DFT results

1. RuF2Cl2 [Cmmm], in the RuF2Br2 lattice: rVV10+SOC maximum atom-resolved spin moment 1.493 μB, largest absolute orbital contribution to an atom's magnetic moment 0.034 μB
2. 15R-ZnS, +1.5% axial strain along [0001] at fixed cross-section: vdW-DF3-opt2 computed E_gap 1.8 eV; vs observed: unstrained ZnS (zinc blende, F-43m): band gap 3.7 eV
3. AuCuSr4As2 [P4/mmm], P4/mmm-ordered, unlike-pair fraction 33%: hybrid DFT (HSE06) (remark: doubtful: it includes the strain energy of another functional's geometry) energy difference ΔE with respect to the P4/mmm arrangement having 100% dissimilar-atom pairs 114.5 meV atom⁻¹
4. SnTi2S3Se3 [P3m1]: hybrid DFT (HSE06) (remark: doubtful) computed E_gap 0.2 eV
5. WTeO6, sheet: DFT (r2SCAN) formation energy from the elements -1.4 eV per atom
6. Cu2Cr2SbS6 [C2/m], spin spiral with a rotation angle of 120°: WC density of states within about 0.4 eV of the Fermi energy 0.213 states/eV per atom, maximum atom-resolved spin moment 2.754 μB, relative energy (ferromagnetic start = 0) 142.3 meV per Cr atom
7. Be2Cd3STe4 [Cm], +1.5% shear, axes [010] and [100]: WC computed direct gap E_g,dir 1.050 eV
8. RuV7 [I4/mmm], -4.5% uniaxial strain parallel to [001]: SOGGA11 density of states within about 0.2 eV of the Fermi energy 1.141 states/eV per atom, E(ε) − E(0) 18.86 meV atom⁻¹, axial stress under uniaxial loading (tensile positive) -9.317 GPa